Calculated properties

ordered SnSe0.25S0.75 (#6) by r2SCAN+rVV10 => S 3p-band center vs. VBM (occupied states) -3.32 eV